Calculated properties

At the TM level, Cd4SeTe3 in P3m1 shows a theoretical minimum direct band gap of 0.633 eV.

According to LDA, orthorhombic zinc silicon nitride has a theoretical minimum direct band gap of 3.695 eV.

At the PBE0@PBE level, zinc telluride in P6<sub>3</sub>mc, #186 (P63mc starting geometry (form 1)) shows a theoretical minimum direct band gap of 2.814 eV. Measurements on ZnTe (cubic, F-43m) find a band gap of 2.2 eV (298 K).

At the WC level, KScS2 in P63/mmc shows a theoretical minimum direct band gap of 2.443 eV.